Computed values

1. A-lanthana, Cu-for-La substitution (Cu_La): r²SCAN (remark: the spin is unsure; a lower state may be missing) number of unpaired electrons in the -4 charge state 0.0
2. trigonal yttrium oxyfluoride, Ir-for-Y substitution (Ir_Y): r²SCAN (remark: the spin is unsure) number of unpaired electrons in the +4 charge state 2, number of unpaired electrons in the +3 charge state 1, number of unpaired electrons in the +2 charge state 0.0, number of unpaired electrons in the +1 charge state 1, number of unpaired electrons in the 0 charge state 2, number of unpaired electrons in the -1 charge state 1
3. rutile magnesium fluoride [P42/mnm], W in an interstitial position (W_i): r²SCAN (remark: the spin is unsure; a lower state may be missing) number of unpaired electrons in the +5 charge state 1, number of unpaired electrons in the +4 charge state 2, number of unpaired electrons in the +3 charge state 3, number of unpaired electrons in the +2 charge state 2, number of unpaired electrons in the +1 charge state 1, number of unpaired electrons in the 0 charge state 2
4. GaAl3P4 [P-43m], interstitial Mo, an ordered alloy: r²SCAN (remark: the spin is unsure; a lower state may be missing) number of unpaired electrons in the +3 charge state 3, number of unpaired electrons in the +2 charge state 2, number of unpaired electrons in the +1 charge state 1, number of unpaired electrons in the 0 charge state 0.0, Mo local moment for q = +3 (PAW sphere) 2.07 Bohr magnetons, Mo local moment for q = +2 (PAW sphere) 1.39 Bohr magnetons
5. zircon (ZrSiO4), Pd in an interstitial position (Pd_i): r²SCAN (remark: the spin is unsure; a lower state may be missing) number of unpaired electrons in the +4 charge state 0.0, number of unpaired electrons in the +3 charge state 1, number of unpaired electrons in the +1 charge state 1, number of unpaired electrons in the 0 charge state 0.0, number of unpaired electrons in the -2 charge state 0.0, number of unpaired electrons in the -3 charge state 1
6. Al3YN4 [Cm], Ba-for-Al substitution (Ba_Al), chemically ordered alloy, 2a site, 4 N neighbors, mean bond length 1.96 Å: r²SCAN number of unpaired electrons in the 0 charge state 1, number of unpaired electrons in the -1 charge state 0.0
7. ordered Ga0.75Al0.25P [P-43m], Cu-for-Al substitution (Cu_Al), alloy with an ordered atomic arrangement: r²SCAN (remark: the spin is unsure) number of unpaired electrons in the +1 charge state 3, number of unpaired electrons in the -1 charge state 1, number of unpaired electrons in the -2 charge state 0.0, Cu local moment for q = +1 (PAW sphere) 0.48 Bohr magnetons
8. Aurivillius-phase SrBi2Ta2O9 [Cmc21], Ir on Sr's site: r²SCAN (remark: the spin is unsure) number of unpaired electrons in the +3 charge state 0.0, number of unpaired electrons in the +2 charge state 1, number of unpaired electrons in the +1 charge state 0.0, number of unpaired electrons in the -1 charge state 0.0, Ir local moment for q = +2 (PAW sphere) 0.64 Bohr magnetons